Calculations on PdAg2Zn3 in Cmmm with r2SCAN meta-GGA yield a reflectance (450 nm) of 32 %, a reflectance (550 nm) of 90 %, a reflectance (633 nm) of 94 % and a reflectance (650 nm) of 95 %.